trigonal Ta2C (P-3m1, #164), migration of the iron interstitial by PBEsol on r2SCAN geometries (remark: not checked against measurements) => migration barrier (within the (001) plane) 2.61 eV, upper bound on the migration barrier (in all three dimensions) 3.67 eV, solution energy at the highest saddle (against bulk Fe) 6.65 eV
diffusion of the pair of substitutional Cr and a vacancy on Al sites in bulk CsCl-type IrAl by RPBE (remark: not checked against measurements) => migration barrier 3.23 eV
diffusion of the Ti vacancy along the (113) twin boundary in C54 TiSi2, a, b, c in order of increasing length by RPBE (remark: not checked against measurements; may depend on the cell's width) => migration barrier (in the plane, perpendicular to [1-10]) 2.54 eV, migration barrier in the easiest direction minus the bulk's -1.03 eV, migration barrier in the easiest direction minus the bulk's, plus the segregation energy -2.48 eV